We ran r2SCAN on the Σ7 (321)[-111] symmetric tilt grain boundary in fcc Al (stretched perpendicular to the GB plane at 0 K, in-plane lattice parameters fixed, bicrystal of 52 sites, 4.9 Å minimum width, GBs 14 Å apart, energy cutoff of 450 eV, strain measured from the undoped bicrystal length, tension taken as positive) and found that its σnn(ε = 16.5%) is 9.4 GPa. When zinc blende Al0.67Sc0.33N with B on 4.17% of the cation sites (stress-free, one quasi-random Al30Sc16B2N48 cell) is calculated with PBEsol (remark: not checked against measurements), the unit-cell dimension a is 4.501 angstrom. We ran unimolecular rate theory on PBE0-D3(BJ) on gaseous MoO2I (10 Pa diluted in 100 Pa N2) (remark: the same calculation in ωB97M-V missed its lab check on main-group rates) and found that its log k upper limit (base 10, k in s⁻¹) for total one-step unimolecular decomposition at 100 °C is -29.8, its log k upper limit (base 10, k in s⁻¹) for total one-step unimolecular decomposition at 200 °C is -21.0, its log k upper limit (base 10, k in s⁻¹) for total one-step unimolecular decomposition at 300 °C is -15.3 and its log k upper limit (base 10, k in s⁻¹) for total one-step unimolecular decomposition at 400 °C is -11.4. When molybdenum boride (Mo3B2) in No. 127 (r2SCAN-optimized geometry) is calculated with r²SCAN + Boltzmann transport with a constant relaxation time (remark: this method missed its lab check on Hall coefficients for a constant mean free path), the low-field ordinary Hall constant at 295 K for a field applied along the a direction (positive if hole-like) is -1.36 ×10⁻¹⁰ m³/C, the low-field ordinary Hall coefficient RH at 295 K for B ∥ c is -2.22 ×10⁻¹⁰ m³/C and the directional mean of the ordinary Hall coefficient for ωcτ ≪ 1 at 295 K (RH < 0 for electrons) is -1.65 ×10⁻¹⁰ m³/C. When gaseous SiF(OSiH3)⁻ (doublet, anion of: fluoro(siloxo)silicon) is calculated with ωB97X-D3(BJ), the ZPE is 0.858 eV, the smallest harmonic wavenumber is 49 cm-1 and the highest harmonic vibrational frequency is 2204 cm-1. We ran RPBE//rev-vdW-DF2 on MoO2I adsorbed on Mo(110) (remark: the same calculation in rev-vdW-DF2 missed its lab check; a bond is so stretched that an adsorbate may be little more than its pieces; some starts fell apart, so it may be short-lived) and found that its ΔE_ads (negative for stable adsorption) is -4.38 eV and its ΔEf [Mo(s), HI(g), H2O(g), H2(g) reference] is -3.12 eV. We ran rev-vdW-DF2 on an ordered monolayer of the phosphonic acid C2H7O3P (R-PO(OH)2 → RPO3H* + ½ H2, R = ethyl) on (0001) face of bare cobalt (1-molecule cell, 3.81 molecules/nm²) (remark: this kind of calculation missed its lab check; such changes were mostly too negative) and found that its work function change upon coating is -1.57 eV. We ran ωB97M-V//PBE0-D3(BJ) on the gas-phase reaction SiH3(NiPr2) + NH3 → SiH2(NH2)(NiPr2) + H2 and found that its heat of reaction at 298 K (ΔH, negative if exothermic) is -52.8 kJ mol⁻¹, its reaction Gibbs energy, ΔrG, at T = 298 K and p = 1 bar is -43 kJ mol⁻¹, its reaction Gibbs energy, ΔrG, at T = 500 K and p = 1 bar is -37 kJ mol⁻¹ and its reaction Gibbs energy, ΔrG, at T = 700 K and p = 1 bar is -32 kJ mol⁻¹. When the reaction [C4H10O3P]* + Ru(tmm)(CO)3 → [C4H10O3P]Ru(tmm)(CO)2* + CO (Ru(tmm)(CO)3 = tricarbonyl(trimethylenemethane)ruthenium) at a full inhibitor layer of butylphosphonic acid (bound by BuPO3H2 + OH* → PC4H10O3* + H2O; 3.4 per nm²) on amorphous SiO2 surface bearing 4.1 OH groups per nm² (10 Pa gas pressure, 1.45 nm² cell) is calculated with transition-state theory on r²SCAN+rVV10 (remark: not checked against measurements; an unconfirmed saddle; one patch of a glass that a learned potential made; the slab has a lower form; with estimated vibrations), the kB T² d ln k/dT for the reaction from the adsorbed state at 250 °C is 1.78 eV, the log10 of the first-order pre-exponential factor for reaction of the adsorbed species in s⁻¹ at 250 °C is 11.9, the lg(k/s⁻¹) for the reaction starting from the adsorbed state, 250 °C is -5.2, the log10 of the rate constant of the reverse reaction in s⁻¹ at 250 °C is 7.3 and the log10 of the fraction of impinging molecules that react at 250 °C is -17.5. When the reaction Zr* + 4 F* + H(Me2amd)(g) → Zr vacancy + ZrF3(Me2amd)(g) + HF(g) (Me2amd = N,N'-dimethylacetamidinate) at a top Zr atom (originally bonded to already come out onto the surface, 6.4 Å from its site, and has 6 F) on fluorinated monoclinic ZrO2(-111), with 18.0 F per nm² (in a rebuilt form of the surface, 1.33 nm² cell) is calculated with ωB97M-V//r²SCAN+rVV10 (remark: r2SCAN+rVV10 missed its lab check on which materials etch; the surface has many rebuilt forms, and lower ones may exist; the surface is metastable, as it has a lower form), the energy change of the overall reaction per etched atom is 2.80 eV. We ran r²SCAN ΔSCF on r²SCAN+rVV10 geometries on an N atom (in Cl4H5HfN3Ta; bonded to H, Ta and Hf) of the adsorbed product of the step Hf-N-H* + TaCl5 → Hf-N-TaCl4* + HCl (earlier: HfCl4 binds at N-H and loses Cl as HCl, then NH3 replaces the grafted group's Cl with NH2, releasing HCl (three times)) on β-Si3N4(0001) termination carrying 6.0 NH2 + 6.0 NH per nm² (surface coverage 0.67 nm⁻²) (remark: not checked against measurements; the product may have lower forms) and found that its shift in N 1s core ionisation energy relative to nitrogen attached to 3 H in NH3 gas is -5.58 eV, its N 1s BE shift, initial-state part (reference: N bonded to 3 H in gas-phase NH3) is -1.85 eV and its N 1s core-level shift minus its initial-state part, relative to N bonded to 3 H in gas-phase NH3 is -3.73 eV. We ran r²SCAN+rVV10 on HCl on fluorinated cubic bixbyite Y2O3(111) with F_br at 3.1 nm⁻² (molecular adsorbate, areal density 0.52 nm⁻²) (remark: at best metastable, as a reacted form is lower in r2SCAN+rVV10) and found that its substrate deformation energy E_def,sub is 0.01 eV, its adsorbate deformation energy is 0.00 eV, its adsorbate-surface interaction energy E_int at the adsorbed geometry is -0.42 eV, its nonlocal vdW term of the adsorption energy is -0.14 eV, its ΔZPVE upon adsorption is 0.04 eV and its maximum harmonic frequency of the adsorbate is 2885 cm-1.